{"formula": "C2H4O6P2Sn2 (11-1) surface", "sg": "P21/c", "case": "outermost layer Sn (out of SnC), subsurface O, O, half a plane of O, P, HO, Sn, H, H2PO2, C (out of SnC) and C, from the bulk band edges", "xc": "r²SCAN+rVV10", "E_vac − E_CBM [eV]": 2.5}
{"formula": "AgSeS2O8", "sg": "C2/m", "xc": "r²SCAN+rVV10", "ΔHf [eV per atom]": -0.9}
{"formula": "CsLuCdTe3 (021) surface", "sg": "Cmcm", "case": "outermost layer half a plane of Lu, subsurface Te, from the bulk band edges", "xc": "HSE06", "E_vac − E_CBM [eV]": 2.1}
{"formula": "Ti3Sn (111) surface", "sg": "Pm-3m", "case": "outermost layer Ti3Sn, subsurface Ti3Sn", "xc": "r2SCAN", "displacement of surface tin atoms away from the middle of the slab [Å]": 0.16, "displacement of surface titanium atoms away from the middle of the slab [Å]": -0.12}
{"formula": "hexagonal La2O3", "sg": "P-3m1", "case": "Ag on La's site", "xc": "r²SCAN with HSE06 band edges", "remark": "further charges may be stable", "zero-phonon line energy E_ZPL for capture of an electron by the defect with charge 0 [eV]": 3.38, "relaxation energy E_rel (electron capture, initial charge 0) [eV]": 1.25, "mean energy of the phonons coupled to electron capture by a center of charge 0 [meV]": 63, "lower-bound estimate of the Huang–Rhys parameter S for electron trapping in charge state 0": 20.0, "configuration-coordinate crossing-point barrier for electron capture by the 0 charge state [eV]": 0.91, "Eem (radiative e⁻ capture, initial charge 0) [eV]": 2.13}
{"formula": "BaIn2Se4", "sg": "Fddd", "case": "interstitial Se", "xc": "HSE06", "remark": "further charges may be stable", "ε(+2/0) − Ev [eV]": 0.51, "Ec − ε(+2/0) [eV]": 2.16, "ε(0/-2) − Ev [eV]": 1.92, "Ec − ε(0/-2) [eV]": 0.75}
{"formula": "GaAlP2", "sg": "P-4m2", "case": "Ga vacancy", "xc": "HSE06", "remark": "further charges may be stable", "ε(+3/+1) − Ev [eV]": 0.58, "Ec − ε(+3/+1) [eV]": 1.71, "ε(+1/-2) − Ev [eV]": 1.18, "Ec − ε(+1/-2) [eV]": 1.11, "ε(-2/-3) − Ev [eV]": 1.63, "Ec − ε(-2/-3) [eV]": 0.66}
{"formula": "ScPd2Sn0.5Al0.5", "sg": "Fm-3m", "case": "randomly mixed alloy", "xc": "r2SCAN", "ΔHf [eV per atom]": -0.9}
{"formula": "CaTi5O11", "sg": "Pnma", "case": "neutral Ti-site vacancy (V_Ti), 8d site (0.23, 0.58, 0.5), Ti-rich conditions", "xc": "r2SCAN", "unrelaxed formation energy E_f [eV]": 17.34, "change in total magnetic moment [μ_B]": 2}
{"formula": "Mn3Co", "sg": "Immm", "case": "(011) surface, ending in half a plane of Mn over Mn and Co", "xc": "r2SCAN", "surface energy per unit area [J/m^2]": 2.0}
{"formula": "CsHoCdTe3", "sg": "Cmcm", "case": "Ho-site vacancy (V_Ho), in the growth regime where the defect forms most readily", "xc": "r²SCAN+rVV10 with HSE06 band edges", "remark": "further charges may be stable", "defect formation energy with EF halfway between the VBM and CBM [eV]": 0.88}
{"formula": "type-I clathrate Si", "sg": "Pm-3n", "case": "(110) surface, ending in 2 Si over 2 Si, Si and Si, from the bulk band edges", "xc": "HSE06", "ionization energy [eV]": 5.4, "measured": "Si (Fd-3m): ionisation energy 5.3 eV (single crystal, (110) face, clean reconstructed surface)"}
{"formula": "Li3BO3", "sg": "P21/c", "case": "interstitial Li, in the growth that favours it most", "xc": "r²SCAN with HSE06 band edges", "energy of formation for net charge +1 with the electron chemical potential at the VBM [eV]": -3.51}
{"formula": "C", "case": "Au migration by the interstitial mechanism, diamond-cubic, charge +1", "xc": "RPA+ on HSE06's orbitals", "migration energy barrier for 3D percolation [eV]": 5.07}
{"formula": "zinc-blende GaAs", "sg": "F-43m", "case": "Se on As's site next to interstitial H", "xc": "HSE06", "association energy (Fermi energy at the valence band edge, positive = bound) [eV]": -0.38, "association energy (Fermi energy at mid-gap, positive = bound) [eV]": 0.32, "association energy (Fermi energy at the conduction band edge, positive = bound) [eV]": 0.79, "association energy (neutral pair from neutral constituents, positive = bound) [eV]": 1.67}
{"formula": "MgSnP2", "sg": "I-42d", "case": "Mg antisite on the Sn site (Mg_Sn)", "xc": "HSE06", "remark": "further charges may be stable", "ε(-1/-2) − Ev [eV]": 0.62, "Ec − ε(-1/-2) [eV]": 1.47}